DFT results

Pd3AgCu4In4 (space group P3m1, #156)
functional: GGA-PBEsol
density of electronic states g(E) within roughly 0.4 eV on either side of the Fermi level: 0.332 states/eV per atom

Ca6Cu2N4SO (space group I4/mmm)
functional: r2SCAN+rVV10
density of electronic states g(E) within roughly 0.4 eV on either side of the Fermi level: 0.470 states/eV per atom

Ga2AlP2Sb (space group Cm)
functional: GGA-PBEsol
calculated minimum direct energy gap: 0.798 eV

Zr2Co (space group I4/mcm, #140), Sc-for-Zr substitution, 1-in-16 replacement
functional: HSE
energy of substitution: 0.0 eV

SrNbIr2Al (space group I-4m2), neutral Ir interstitial, 25-atom cell
functional: TASK
density of electronic states g(E) within roughly 0.4 eV on either side of the Fermi level: 0.577 states/eV per atom

Re2SeTe3 (space group P-1)
functional: r2SCAN+D3(BJ)
remark: doubtful: two programs disagree under rVV10
electron band mass: 1.26 mₑ

MgHf2Ni2 (space group P4/mbm, #127)
functional: vdW-DF-cx
calculated band gap Eg: 0.0 eV

CoTe (space group P4/nmm, #129)
functional: PBEsol+DMFT
calculated band gap Eg: 0.0 eV

CaRuRhC2 (space group I-4m2), Mn substituting for Ru, 1 in 5
functional: GGA-PBEsol
density of electronic states g(E) within roughly 0.4 eV on either side of the Fermi level: 0.370 states/eV per atom

Ca4Ir (space group Pm-3m, #221), Fe-for-Ir substitution, 1-in-8 replacement
functional: r²SCAN
density of electronic states g(E) within roughly 0.4 eV on either side of the Fermi level: 0.611 states/eV per atom
near-EF spin polarization: 1.21 %
maximum local spin moment: 2.899 Bohr magnetons

Mg2AlGa3S4Se4 (space group P1, #1)
functional: HSE
density: 3.592 g/cm3
⟨dNN⟩: 2.341 Å
unit cell dimension a: 6.580 Å
unit-cell edge length b: 6.635 Å
unit-cell parameter c: 8.001 Å
average distance from Ga to its 4 nearest neighbors: 2.355 Å

(100) BaAgGaGe2 surface (space group I-4m2, #119), 6.9 Å thick
functional: r²SCAN
work function φ: 3.7 eV

Ti4PdCo (space group P2/m, #10)
functional: r²SCAN
unit cell dimension a: 4.303 Å
unit-cell edge length b: 4.291 Å
unit-cell parameter c: 5.356 Å
density: 6.542 g/cm3
⟨dNN⟩: 2.658 Å
average distance from Co to its 12 nearest neighbors: 2.787 Å

ZnGeSn2O6 (space group R3, #146), Bi-for-Ge substitution, 1-in-4 replacement
functional: r²SCAN
energy of substitution: 0.4 eV

(001) Pd4Ag surface (space group Immm, #71), 13.8 Å thick
functional: HSE
density of electronic states g(E) within roughly 0.2 eV on either side of the Fermi level: 0.904 states/eV per atom

Cd6ZnSTe6 (space group P1, #1), Cu-for-Cd substitution (site 3 of 6), 1-in-12 replacement
functional: r²SCAN
unit cell dimension a: 4.438 Å
unit-cell edge length b: 7.766 Å
unit-cell parameter c: 13.57 Å
mean dopant-site bond length (CN = 4): 2.584 Å
ΔV_atom/V_atom: -2.458 %